Simulation summary

RhNiAl2 (Fm-3m) was studied in r2SCAN meta-GGA, where its E_form equals -0.86 eV per atom.
Within r2SCAN meta-GGA, CsI₆MnRb (F4̄3m, cubic) is found to have an E_form of -1.22 eV per atom.
Ag₂AlPd₂ (I4/mmm, tetragonal) was studied in r2SCAN meta-GGA, where its E_form equals -0.50 eV per atom.
AuCa₄Mg (F4̄3m, cubic) was studied in GGA-PBEsol, where its E_form equals -0.35 eV per atom.
Within PET-OMat-S (machine-learned potential), HfRh₂Si₂Ti (Pmn2₁, orthorhombic) is found to have an E_form of -1.03 eV per atom.
As₃PS₂Te₄ (Cm, monoclinic) was studied in r2SCAN+D3(BJ), where its E_form equals -0.01 eV per atom.
HfW2TiO8 (Cmm2) was studied in BLYP (remark: doubtful: it includes the strain energy of another functional's geometry), where its E_form equals -2.67 eV per atom.
BaGe₂MgPt (I4̄m2, tetragonal) was studied in r2SCAN+SOC (remark: doubtful: it includes the strain energy of another functional's geometry), where its E_form equals -0.64 eV per atom.
ordered LaP₀.₂As₀.₈ (Immm, orthorhombic) was studied in HSE06 hybrid DFT (remark: doubtful: it includes the strain energy of another functional's geometry), where its E_form equals -1.80 eV per atom.
Within MS-PBEl, NbNi₄Pt₄Ta₃ (Pmm2, orthorhombic) (remark: doubtful: it includes the strain energy of another functional's geometry) is found to have an E_form of -0.54 eV per atom.
Fe₄Ge₂Sc₃Si₂ (Immm, orthorhombic) was studied in GGA-PBEsol (remark: not the ground state), where its E_form equals -0.67 eV per atom.
ClF₃O₆Te₄ (P1, triclinic) was studied in rev-vdW-DF2, where its E_form equals -1.41 eV per atom.
AlHf₂N MAX phase was studied in GGA-PBEsol, where its E_form equals -1.17 eV per atom.
ordered Cr₃Sn₀.₂₅Si₀.₇₅ (Fm3̄, cubic) was studied in GGA-PBEsol, where its E_form equals -0.23 eV per atom.
Within N12, Mo₂Ti₃ (R3̄m, rhombohedral) (remark: doubtful: it includes the strain energy of another functional's geometry) is found to have an E_form of -0.10 eV per atom.
Within optB88-vdW, TiMo2NbTe8 (Pmm2) (remark: doubtful: it includes the strain energy of another functional's geometry) is found to have an E_form of -0.35 eV per atom.